Computed values

[rev-vdW-DF2] CH3CHNCH3 on Al-terminated θ-CuAl2(001): shortest bond from adsorbate C to surface Al = 2.04 Å, shortest bond from adsorbate N to surface Al = 1.99 Å, C-C bond length within the adsorbate = 1.53 Å, longest C-N bond length within the adsorbate = 1.51 Å
[r2SCAN-D4//ωB97X-D3(BJ)] gaseous MoO(OH)⁺, triplet, cation of: hydroxooxomolybdenum (remark: the singlet is spin-contaminated, so the true gap is probably about twice this): electronic energy of the singlet relative to the triplet = 0.15 eV
[r2SCAN on r2SCAN+rVV10 geometries] clean NiSi(010) surface (indexed in Pnma with b as the shortest axis), N atom (bonded to 2 C and Si) of intact adsorbed SiH2(NMe2)2, coverage 0.89 per nm² (remark: the thin slab distorts; the surface is metastable, as it has a lower form; the hole is probably overscreened in this small cell): Bader charge of N (with the core hole, counting its charge) = -1.34 e, adsorbate's gain of Bader electrons with the core hole (which overstates the charge transfer) = 0.58
[scalar-relativistic MP2] free pair of neutral krypton and antimony atoms, lowest electronic state found, classical scattering by the repulsive part of the potential, by centre-of-mass energy (remark: not checked against measurements): momentum-transfer cross section (at 100 eV) = 5.38 Å², momentum-transfer cross section (at 300 eV) = 3.28 Å², momentum-transfer cross section (at 1000 eV) = 1.81 Å², momentum-transfer cross section (at 3000 eV) = 0.945 Å²
[RPBE ΔSCF on r2SCAN+rVV10 geometries] uncovered (0001) face of ruthenium, surface Ru atom (bonded to H and 9 Ru; level with the adsorbate-free surface's top heavy atom; one of 4 alike) beside reacted SiH3Cl (split into ClSi (on Ru) and 3 × H (on Ru)), coverage 0.99 per nm² (remark: its lab check passed, but had no case like this; other products may be lower): core-level Ru 3d5/2 binding energy (from the Fermi level, calibrated to one measured line) = 279.70 eV, core-level Ru 3d5/2 binding-energy shift (relative to the substrate's own line) = -0.30 eV
[rev-vdW-DF2//r2SCAN+rVV10] α-quartz SiO2(0001) with 9.7 geminal silanols per nm², etch step (*O)2Si(OH)2 + H2O(g) → (*O)Si(OH)3 + *OH (H2O breaking the Si-O back bond), 1.44 nm² cell (remark: r2SCAN+rVV10 missed its lab check on barriers): activation barrier (from the adsorbed state) = 1.91 eV, transition-state energy (relative to the separated reactants) = 1.41 eV, reverse barrier = 1.06 eV
[r2SCAN on r2SCAN+rVV10 geometries] uncovered (111) face of platinum, Si atom (in C3H9Si; bonded to 3 C, and to Pt of the surface) of reacted SiMe3Cl (split into C3H9Si (on Pt) and Cl (on Pt)), coverage 0.94 per nm² (remark: other products may be lower): Bader charge of Si (ground state) = 2.65 e, Bader charge of Si (with the core hole, counting its charge) = 1.55 e, adsorbate's gain of Bader electrons with the core hole (which overstates the charge transfer) = 1.03
[r2SCAN] diamond cubic Si (Fd-3m, No. 227), substitutional magnesium (MgSi), in its lowest form at each charge: relaxation volume (charge 0) = 11.6 Å³, slope of the formation energy with tensile biaxial strain in the (001) plane (charge 0) = -88 meV/%, slope of the formation energy with tensile strain under uniaxial stress along [110] (charge 0, minimum over orientations) = -53 meV/%, slope of the formation energy with tensile strain under uniaxial stress along [110] (charge 0, maximum over orientations) = -30 meV/%
[optB88-vdW//rev-vdW-DF2] BH2* on Ir(211) (remark: the same calculation in rev-vdW-DF2 missed its lab check; some starts fell apart, so it may be short-lived): formation energy (against BH3(g) and H2(g)) = -2.23 eV
[r2SCAN+rVV10] OH-terminated amorphous Al2O3 (7.2 OH nm⁻²), reaction O-H* + MoO2Cl2 → O-MoO2Cl* + HCl at a full inhibitor layer of trichloro(propyl)silane (bound by Si(nPr)Cl3 + H* → SiC3H7Cl2* + HCl; 2.7 per nm²), less one molecule per cell,, 1.11 nm² cell (remark: not checked against measurements; a higher saddle may lie on the way; one patch of a glass that a learned potential made; the slab has a lower form): transition-state energy (relative to the separated reactants) = -0.37 eV, activation barrier (from the adsorbed state) = 0.76 eV
[DD-PBE0 on HSE06 geometries] wurtzite GaN (P63mc), Cu on Ga's site, charge +1, spin 3/2, about C3v symmetry, nucleus: N with 1 Cu at 1.96 Å and 3 Ga at 1.97 Å, 1.96 Å from the atom with the most spin: isotropic ¹⁴N hyperfine coupling a = 9.12 MHz, axial ¹⁴N hyperfine coupling b (A∥ = a + 2b) = 5.03 MHz, quadrupole coupling eQVzz/h of ¹⁴N = 1.77 MHz, net spin on the atom (in its Voronoi cell) = 0.408 electrons
[rev-vdW-DF2//r2SCAN+rVV10] initially bare CoSi2(111), ending in a Si-Co-Si trilayer, after adsorbing 24.6 H per nm², reaction H(g) → H(surface), 1.10 nm² cell (remark: not checked against measurements; a rebuilt layer, which a real surface needn't reach): mean reaction energy (from zero up to this coverage) = -2.46 eV
[r2SCAN ΔSCF on r2SCAN+rVV10 geometries] bare Cu(111), Cl atom (bonded to B, and to Cu of the surface; one of 3 alike) of intact adsorbed BCl3, coverage 1.14 per nm² (remark: not checked against measurements): core-level Cl 2p3/2 binding-energy shift (relative to Cl bonded to B in gaseous BCl3, after adding the adsorbate-free surface's work function) = -2.88 eV, initial-state part of the Cl 2p3/2 shift (relative to Cl bonded to B in gaseous BCl3, after adding the adsorbate-free surface's work function) = 0.13 eV, final-state (screening) part of the Cl 2p3/2 shift (relative to Cl bonded to B in gaseous BCl3, after adding the adsorbate-free surface's work function) = -3.01 eV
[r2SCAN+rVV10] amorphous InGaZnO4 surface with 6.9 OH groups per nm², band of the bend of OH bonded to Ga and In (the 3rd highest in wavenumber of 3 such; 2 modes per cell), 1.2 nm² cell (remark: such values missed their lab check in r2SCAN+rVV10; one small patch, and a learned potential made the glass): harmonic wavenumber (intensity-weighted mean) = 811 cm-1, harmonic wavenumber with D in place of H = 618 cm-1
[PBEsol + transition-state theory with r2SCAN vibrations] the Hf vacancy on Hf/Si-terminated FeB-type HfSi(001), ideal cut, lowest-energy termination (remark: the same calculation in r2SCAN missed its lab check on pure metals' adatoms; this ideal face wouldn't be stable in equilibrium): log10 of the defect's own diffusion coefficient in cm²/s at 300 °C (along [010]) = -17.1, log10 of the surface mass-transport diffusivity δD in cm³/s at 100 °C (along [010], stoichiometric crystal) = -42.3, log10 of the surface mass-transport diffusivity δD in cm³/s at 300 °C (along [010], stoichiometric crystal) = -30.8, log10 of the surface mass-transport diffusivity δD in cm³/s at 400 °C (along [010], stoichiometric crystal) = -27.6
[HISS] 4H-SiC (P63mc), Pt on Si's site, on the hexagonal site of Si, net spin 0 μB at charge +2 and 1 μB at charge +1: mass-weighted displacement ΔQ between the charge states (+2/+1) = 0.81 amu^½ Å, largest displacement of an atom between the charge states (+2/+1) = 0.09 Å
[PBE0-D3(BJ)//ωB97X-D3(BJ)] WHF4⁺ + H + 2e⁻ channel in electron ionization of gaseous WH2F4 (remark: not checked against measurements): thermochemical threshold energy at 0 K = 10.94 eV
[scalar-relativistic MP2] an isolated pair of neutral Ar and Lu atoms, lowest electronic state found, relative to the separate atoms (remark: not checked against measurements; less sure, as one determinant describes the pair poorly): interaction energy (3 Å apart) = 0.322 eV, interaction energy (3.25 Å apart) = 0.155 eV, interaction energy (3.5 Å apart) = 0.074 eV
[PBEsol ΔSCF on r2SCAN+rVV10 geometries] surface-hydroxylated m-HfO2(-111) (2.3 OH_t and 2.3 OH_br per nm²), Al atom (bonded to O and 2 C, and to 2 O of the surface) of intact adsorbed AlMe2(OiPr), coverage 0.76 per nm² (remark: its lab check passed, but had no case like this; its calibration, in a metal, may not carry over): core-level Al 2p3/2 binding energy (from the vacuum level of the adsorbate-free surface, calibrated to one measured line) = 78.13 eV
[PBEsol on rescaled r2SCAN geometries] Mo (Im-3m, No. 229), freestanding 1.12 nm (110) film, 5 atomic layers, with 7.1 Cl atoms/nm² adsorbed in an ordered layer on the top face: density of states at the Fermi level (per atom of the conductor) = 0.686 states/(eV atom)
[optB88-vdW//rev-vdW-DF2] atomic H adsorbed on Si-terminated ZrSi2(021) (axes c < a < b) (remark: the same calculation in rev-vdW-DF2 missed its lab check): formation energy (against H2(g)) = -0.54 eV
[HSE06 on r2SCAN+rVV10 geometries] free-standing (100) film of 4 cation layers cut from body-centred tetragonal (P42/mnm) ZnO, indexed on a 5.5 × 5.5 × 3.3 Å cell, bare (remark: this method missed its lab check; the k-mesh can miss a band edge): ionisation energy (from the bulk band edge, mean of both faces) = 6.88 eV
[r2SCAN] interstitial O in amorphous Ga-Zn-O with an Ga/Zn atomic ratio of 2/1, at a site where it rests at charge 0 as a peroxide ion, with O bonded to Ga at 2.06 Å, Ga at 2.22 Å, and O bonded to Ga at 1.95 Å, Ga at 2.08 Å (remark: a learned potential made the glass; not checked against measurements, and a related check on crystals missed; the RPA puts such levels lower in energy; one site in one model): transition level below conduction band (0/-2) = 1.16 eV
[r2SCAN on r2SCAN+rVV10 geometries] phosphosilicate glass with one P to eight Si (modelled as Si32P4O74), reaction P-O + HCl → P-Cl + H-O of one molecule with one P-O bond, at one 1.57 Å bond picked as typical, with the attacked P bonded to 4 O, and the leaving O to 1 P and 1 Si at an angle of 122° to the bond (remark: not checked against measurements; the glass is a bond-switching model): energy of the molecule beside the bond before it reacts (relative to the free gas and the empty glass) = -0.20 eV